amorphous SiO2 with 4.1 OH/nm², reaction O-[C4H12NSi]* + AlMe2(OiPr) → O-AlMe(OiPr)* + [C4H12NSi]Me (AlMe2(OiPr) = isopropoxodimethylaluminium) at a full inhibitor layer of bis(dimethylamino)dimethylsilane (bound by SiMe2(NMe2)2 + H* → SiC4H12N* + C2H7N; 2.1 per nm²), A = 1.45 nm², P = 10 Pa | transition-state theory on ωB97M-V//r2SCAN+rVV10 (remark: not checked against measurements; one patch of a glass that a learned potential made; the slab has a lower form; with estimated vibrations) | log10 of the rate constant of the reaction from the adsorbed state in s⁻¹ (250 °C): -6.9